DFT results

Task: estimate the r²SCAN+rVV10 result for vacancy-compensated Gd-doped Hf0.5Zr0.5O2 (monoclinic, P21/c) with 12.5% Gd on cation sites and 3.12% vacancies on O sites (clamped to the polar phase's (001) plane at -2% biaxial strain, in its own lowest orientation, one quasi-random Hf14Zr14Gd4O62 cell).
Answer: crystal density 8.129 g cm⁻³ and effective polar vibrational mode frequency 350 cm-1

Task: estimate the rev-vdW-DF2 result for the reaction Al(C2H5)(hfac)* → Al(hfac)* + C2H5* on Al-terminated θ-CuAl2(001) (hfac: hexafluoroacetylacetonate) (remark: this method missed its lab check).
Answer: barrier height from the adsorbed reactant to the transition state 1.15 eV

Task: estimate the transition-state theory on HSE06-D3(BJ)//r²SCAN+rVV10 result for the reaction In-O-H* + Hf(NMe2)4 → In-O-Hf(NMe2)3* + HNMe2 (next cycle's ligand exchange; following O-H* + InMe3 → O-InMe2* + CH4 and then O-InMe2* + H2O → O-InMe(OH)* + CH4 and then O-InMe(OH)* + H2O → O-In(OH)2* + CH4; the grafted In is bonded to one O and one OH of the surface) on SiO2(101) surface (α-cristobalite) bearing 4.9 OH/nm² as single silanols (1.63 nm² cell) (remark: r2SCAN+rVV10 missed its lab check on barriers; a barrierless path may exist; a lower path may exist; the products lie above the transition state).
Answer: log10 k (s⁻¹) for barrier crossing from the adsorbed state, 100 °C 6.8, log10 k (s⁻¹) for barrier crossing from the adsorbed state, 200 °C 8.0, log10 k (s⁻¹) for barrier crossing from the adsorbed state, 300 °C 8.8 and log10 k (s⁻¹) for barrier crossing from the adsorbed state, 400 °C 9.3

Task: estimate the r²SCAN+rVV10 result for B-doped zinc-blende GaN (4.17% of cations replaced) (stress-free, one quasi-random Ga46B2N48 cell).
Answer: Q_Bader(Ga), mean 1.65 e, Q_Bader(B), mean 2.21 e and Q_Bader(N), mean -1.68 e

Task: estimate the r²SCAN+rVV10 result for one NH3 molecule in amorphous silicon oxycarbide with 9% C and no H (modelled as Si42C10O64) (at one cell's lowest site, centred 2.38 Å from the nearest atom of the undisturbed glass, closest contact N to Si 1.97 Å, at rest) (remark: the glass is a bond-switching model; for the intact gas, which may also react with the glass).
Answer: 7th highest harmonic normal-mode frequency of the gas species with the glass network fixed 800 cm-1, 8th highest harmonic normal-mode frequency of the gas species with the glass network fixed 740 cm-1, 9th highest harmonic normal-mode frequency of the gas species with the glass network fixed 420 cm-1, 10th highest harmonic normal-mode frequency of the gas species with the glass network fixed 250 cm-1 and 11th highest harmonic normal-mode frequency of the gas species with the glass network fixed 220 cm-1

Task: estimate the r²SCAN+rVV10 with HSE06 band edges result for B on Hf's site in 1T-HfS2 (P-3m1) (remark: this method missed its lab check).
Answer: highest stable charge q 1 e and lowest thermodynamically stable charge state -1 e

Task: estimate the harmonic transition-state theory on optB88-vdW//rev-vdW-DF2 result for the reaction AlCpI* → AlI* + (Cp)* on Al/Sc-terminated Al3Sc(111) (remark: the same calculation in rev-vdW-DF2 missed its lab check on barriers).
Answer: log10 k_f(200 °C) in s⁻¹ 9.8, log10 k_f(300 °C) in s⁻¹ 10.1, log10 k_f(400 °C) in s⁻¹ 10.4 and log10 k_b (s⁻¹ per site, unit coverages) at 300 °C 6.3

Task: estimate the HSE06 (partly with r²SCAN force constants) + T-matrix and Boltzmann transport result for tungsten on the aluminum site in α-aluminum(III) oxide (No. 167) (neutral, 3 unpaired electrons, 1e20 defects/cm³) (remark: the same calculation in r2SCAN missed its lab check; leaves out scattering by the defect's spin or reorientation).
Answer: average phonon-defect scattering rate at 2 THz due to the mass difference only 4.4 ns⁻¹, average phonon-defect scattering rate at 3 THz due to the mass difference only 73 ns⁻¹, average phonon-defect scattering rate at 4 THz due to the mass difference only 550 ns⁻¹, average phonon-defect scattering rate at 6 THz due to the mass difference only 83 ns⁻¹, average phonon-defect scattering rate at 8 THz due to the mass difference only 68 ns⁻¹ and average phonon-defect scattering rate at 12 THz due to the mass difference only 42 ns⁻¹

Task: estimate the HSE06 ΔSCF on r²SCAN geometries result for a metal with a share of the trapped electrons at an O vacancy holding one H (charge -1; with two electrons trapped on metals) in a-Ga-Zn-O (cation ratio Ga:Zn = 1:1) (remark: not checked against measurements; a learned potential made the glass; most sites are probably less stable than at charge +1).
Answer: dispersion (1 s.d.) of gallium 2p core-level shifts among the 8 such sites occupied by gallium 0.31 eV and dispersion (1 s.d.) of zinc 2p core-level shifts among the 4 such sites occupied by zinc 0.39 eV

Task: estimate the DD-r²SCAN result for an interstitial vanadium atom in zinc-blende GeSi (No. 216) (an ordered alloy, in its lowest form at each charge) (remark: the spin is unsure; not checked against measurements).
Answer: lowest principal value of the force dipole tensor at defect charge q = 0 (positive when it dilates the crystal) 1.5 eV, intermediate eigenvalue of the elastic dipole tensor in charge state 0 (positive for lattice expansion) 1.5 eV and elastic dipole tensor, max. principal value (q = 0, > 0 for expansion) 3.6 eV

Q: What does transition-state theory on r²SCAN+rVV10 give for the reaction Mo(CO)6 → Mo(CO)5* + CO* at a full inhibitor layer of benzaldehyde (bound by benzaldehyde → C7H5O* + ½ H2; 2.0 per nm²) on bare tungsten(110) (1.48 nm² cell, gas at 10 Pa) (remark: not checked against measurements; from a constrained structure, not a true saddle; with estimated vibrations)?
A: The E_a(from adsorbed state, 250 °C) in the Arrhenius rate law is 0.84 eV, the log10 of the attempt frequency for reaction from the adsorbed state in s⁻¹ at 250 °C is 13.1, the common logarithm of the forward reaction rate coefficient (per second, from the adsorbed state) at 250 °C is 5.0, the log10 of the reverse rate constant in s⁻¹ at 250 °C is -4.7 and the log10 of the reaction probability at 250 °C is -7.7.

Task: estimate the TASK result for oxygen vacancy (V_O) close to the interface between amorphous Al2O3 and amorphous InGaZn4O7 (0.2 Å into the amorphous InGaZn4O7 from interface 2, at a site bonded to 1 Al + 1 In + 1 Zn) (remark: one site in one model; a metastable level in HSE06; the glass itself may hold the carrier; the same calculation in HSE06 missed its lab check).
Answer: defect level (+1/0) above E_V of a-InGaZn4O7 1.66 eV

Q: What does DFT (r2SCAN) give for an O atom (bonded to 3 In and 1 Ga; 2.93 Å from the defect) at interstitial H (charge +1; as a hydroxyl; nearest metals In at 2.5 Å, Ga at 2.5 Å, Zn at 2.5 Å, In at 2.5 Å and In at 3.0 Å) in amorphous InGaZnO4 (remark: not checked against measurements; a learned potential made the glass; without the cell's charged background, about 0.2 eV higher per unit of positive charge; with the core hole its sign may differ)?
A: The initial-state O 1s core-level shift (CLS) from the mean O binding energy in the defect-free film is 0.39 eV and the initial-state contribution to the O 1s binding energy shift, referenced to the same atom with no defect present is 0.19 eV.

Q: What does CCSD(T)//ωB97X-D3(BJ) give for gaseous AlMe3 (name: trimethylaluminium (TMA)) (remark: not checked against measurements; the ion is at best metastable)?
A: The EA_ad is -0.03 eV and the E(neutral) − E(anion) at the anion's equilibrium geometry is 0.64 eV.

Task: estimate the CCSD(T)//ωB97X-D3(BJ) result for gaseous InH(NH2)2 (name: diamidohydridoindium) (remark: not checked against measurements).
Answer: IP_vert 8.96 eV, adiabatic ionisation potential (AIP) 8.48 eV, EA_ad 0.33 eV and E(neutral) − E(anion) at the anion's equilibrium geometry 1.10 eV

Task: estimate the DFT (r2SCAN) result for the asymmetric 26.5° grain boundary (7 -12 4)/(-13 -6 2) (Σ19) in fcc Rh.
Answer: areal excess volume 0.36 Å and d_min(Rh-Rh) 2.41 Å